[r2SCAN+rVV10//rev-vdW-DF2] loss of one Cl atom from adsorbed AlBrCl2 to the surface, forming AlBrCl* and Cl*, on Al-terminated Al3Ti(110) (remark: the same calculation in rev-vdW-DF2 missed its lab check): intrinsic activation energy of the surface step, from the adsorbed reactant = 0.26 eV, apparent activation barrier, referenced to the gas-phase reactant = -1.93 eV